DFT results

formula	symmetry	case	theory	result	lab value
CdZn3S4	Amm2	-	r²SCAN+D3(BJ)	average volume per atom 21.7 Å³/atom	-
GeSiCSn	Pm	neutral Si_i, 24-site supercell	PBE+D3(BJ)	electronic DOS in a window of about ±0.4 eV centered on the Fermi energy 0.229 states/eV per atom	-
wurtzite gallium monoarsenide	P63mc	-	PW91	enthalpy of formation -0.34 eV/atom	GaAs (F-43m): formation enthalpy = -0.369 eV/atom (298 K)
BiSb3Se3Te3	Cm	sheet, 1L	PBE+D3(BJ)	theoretical minimum direct band gap 0.958 eV	-
epsilon-FeSi-type nickel monosilicide	-	(001) facet, slab thickness = 4.5 Å	DFT-PBE	WF 4.73 eV	NiSi (Pnma): work function = 4.84 eV
titanium(IV) oxide-II	Pbcn	(100) facet, slab thickness = 9.0 Å	DFT (LDA)	electron affinity (EA) 5.69 eV	TiO2 (phase not stated): electron affinity = 4.1 eV
SrTiO3 (strontium titanium trioxide)	P4/mmm	neutral V_Sr, (001)-oriented, in-plane biaxial strain of +1.5%, supercell size 30 atoms	DFT-PBEsol	mean outward relaxation of the nearest neighbours around the defect 0.074 angstrom; largest host-atom relaxation distance 0.090 angstrom	-
Sn2CGe	R3m	(11-20) surface, 5.9 Å film	revPBE	theoretical band gap 0.19 eV	-
chalcopyrite silver aluminum ditelluride	-	(110) facet, slab thickness = 11.0 Å	PBEsol+D3(BJ)	electron affinity (EA) 3.87 eV	-
La2Pd5Au5	P-3m1	Y_La, sublattice concentration 1/6	DFT-PBE	substitution energy E_sub 0.37 eV	-
SnGeSeTe	R3m	(11-20) facet, slab thickness = 6.4 Å	DFT-PBE	IP 4.72 eV	-
Os2P2NCl	Pc	-	DFT (LDA)	enthalpy of formation -0.09 eV/atom	-